Computed values

amorphous InGaZnO4 (cooled at 270 K/ps), interstitial H (charge 0; as H on metal; nearest metals Zn at 1.8 Å, In at 2.1 Å, In at 2.7 Å, Ga at 3.2 Å and In at 3.5 Å) / HSE06 (remark: not checked against measurements; a learned potential made the glass; the structure isn't a minimum in HSE06) / energy gained per defect on disproportionation into the two neighbouring charge states, positive if this form is never stable, hydride only at -1: 2.38 eV
amorphous oxide with a metal composition of In:Ga:Zn = 2:1:2, O vacancy holding one H (charge 0; as H on metal; the missing O was bonded to 1 In and 3 Zn; nearest metals Zn at 1.8 Å, Zn at 2.3 Å, Zn at 2.3 Å, In at 3.1 Å and Zn at 3.6 Å) / HSE06 (remark: not checked against measurements; a learned potential made the glass) / excess energy over the mean of the next higher and next lower charge states (positive means never the ground state): 1.54 eV
amorphous oxide with a metal composition of In:Ga:Zn = 4:2:3, O vacancy holding one H (charge 0; as H on metal; the missing O was bonded to 2 In and 1 Zn; nearest metals Zn at 1.9 Å, In at 1.9 Å, In at 2.9 Å, In at 2.9 Å and Ga at 3.2 Å) / HSE06 (remark: not checked against measurements; a learned potential made the glass) / excess energy over the mean of the next higher and next lower charge states (positive means never the ground state): 1.07 eV
amorphous Ga2O3, O vacancy holding one H (charge 0; as H on metal; the missing O was bonded to 3 Ga; nearest metals Ga at 1.6 Å, Ga at 1.8 Å, Ga at 2.3 Å, Ga at 3.3 Å and Ga at 3.7 Å) / HSE06 (remark: not checked against measurements; a learned potential made the glass) / excess energy over the mean of the next higher and next lower charge states (positive means never the ground state): 0.66 eV
amorphous oxide with a metal composition of In:Ga:Zn = 2:1:3, interstitial H (charge 0; as H on metal; nearest metals Zn at 1.7 Å, Zn at 1.7 Å, Zn at 2.6 Å, Zn at 2.8 Å and Zn at 3.1 Å) / HSE06 (remark: not checked against measurements; a learned potential made the glass) / energy gained per defect on disproportionation into the two neighbouring charge states, positive if this form is never stable, hydride only at -1: 2.55 eV